DFT results

tetragonal potassium calcium arsenide (KCaAs) (P4/nmm, No. 129), (100) surface plane, 7.6 Å slab by r²SCAN+D3(BJ) (remark: doubtful: it includes the strain energy of another functional's geometry) => surface energy 0.6 J/m2